Calculated properties

| compound | space group | system | theory | remark | result | measured |
|---|---|---|---|---|---|---|
| Ti3AlN4 | P3m1, #156 | - | PBEsol | - | bulk modulus 203 GPa | - |
| rock-salt cadmium(II) selenide | - | - | PBEsol | doubtful | density of states within about 0.2 eV of the Fermi level 0.200 states/eV per atom | - |
| L12 CuAu3 | - | - | r2SCAN | - | lowest optical phonon at the zone centre (negative if imaginary) 80.40 cm⁻¹ | - |
| Tl2Te5 | I4/m, #87 | -1.6% biaxial strain in the (110) plane | PBEsol | - | volume 32.5 Å³ per atom | - |
| Nb3MoO8 | Cmmm, #65 | - | PBEsol | - | density of states within about 0.4 eV of the Fermi level 0.463 states/eV per atom; spin polarisation near the Fermi level 0.33 %; largest spin moment on one atom 0.762 μB | - |
| BaSr2Ge3O9 | P4/mmm, #123 | +1.5% biaxial strain in the (110) plane | r2SCAN | - | lattice constant a 3.863 Å; lattice constant c 11.71 Å; density 6.410 g/cm³; mean distance to the nearest neighbour 2.088 Å; shortest distance from Ba to its first shell of neighbours 2.702 Å; longest distance from Ba to its first shell of neighbours 2.814 Å | - |
| NbP (niobium monophosphide) | P-6m2, #187 | - | PBE | - | mean Fermi velocity 3.202 10⁵ m/s | - |
| Pt4SSe4Te3 | Cm | - | r2SCAN+D3(BJ) | - | energy of formation -0.41 eV per atom | - |
| Cs4HfSnCl12 | R-3m, #166 | - | PBEsol | - | lattice constant a 7.315 Å; lattice constant c 35.81 Å; density 3.764 g/cm³; mean distance to the nearest neighbour 2.717 Å | - |
| ZrGeO4 | P-4m2 | - | GW (G₀W₀@LDA) | - | computed band gap 2.51 eV | - |
| ordered Cd0.5Zn0.5S | P3m1, #156 | - | HSEsol | - | computed smallest direct gap 2.343 eV | - |
| PbSi5C6 | P3m1 | - | LDA | - | hole mass (harmonic mean over directions) 0.609 m_e | - |
| Ca2CoO3F | Cmme, #67 | - | PBE+U | - | net moment 0.00 μB per atom | - |
| Sr2FeNiO6 | P4/mmm, #123 | +1.12% shear strain between [001] and [100] | PBE | - | density of states within about 0.2 eV of the Fermi level 0.612 states/eV per atom; largest spin moment on one atom 2.674 μB; energy relative to the unstrained cell 0.396 meV/atom; shear stress 1.010 GPa | - |
| MgO (magnesium monoxide) | P4_2/mnm, #136 | -2% uniaxial strain along [001] | PBEsol | - | hole mass (harmonic mean over directions) 1.978 m_e; energy relative to the unstrained cell 2.010 meV/atom; uniaxial stress, positive in tension -2.603 GPa | - |
| cubic perovskite barium metatitanate | - | +3% uniaxial strain along [111] | GW (G₀W₀@PBE) | - | computed smallest direct gap 3.028 eV | unstrained BaTiO3 (Pm-3m): band gap 3.41 eV (thermal gap from high-temperature equilibrium conductivity (above 600 C), conductivity minimum vs PO2) |
| TiReS2Te2 | P-6m2, #187 | - | PBE+D3(BJ) | - | lattice constant a 3.369 Å; lattice constant c 12.23 Å; density 7.645 g/cm³; mean distance to the nearest neighbour 2.575 Å | - |
| Heusler YAu2In | Fm-3m | - | MS2 | doubtful: it includes the strain energy of another functional's geometry | energy of formation -0.77 eV per atom | - |
| 15R-zinc monosulfide | R3m, #160 | -2.4% uniaxial strain along [11-20] | mBJ | - | mean electron mass 0.27 electron masses | unstrained ZnS (hexagonal (C6v)): electron mass 0.28 m_e (single crystal) |
| GeSc4Te7 | P-3m1, #164 | +1.6% biaxial strain in the (0001) plane | rev-vdW-DF2 | - | volume 29.8 Å³ per atom | - |
| ordered AlTe0.5S0.5 | Fmmm, #69 | at 2 GPa | r2SCAN | - | lattice constant a 6.211 Å; lattice constant b 10.90 Å; lattice constant c 11.35 Å; density 3.693 g/cm³; mean distance to the nearest neighbour 2.553 Å; shortest distance from S to its first shell of neighbours 2.248 Å | - |
| RuTiV2O8 | Cm, #8 | - | PBEsol | - | mean distance from the Ru site to its 6 nearest neighbours 1.974 Å | - |
| Sc2BiFeO6 | R3, #146 | - | PBEsol | - | net moment 0.50 μB per atom | - |
| ordered Ba0.5Sr0.5Si2 | P2/m, #10 | - | PBEsol | - | energy of formation -0.40 eV per atom | - |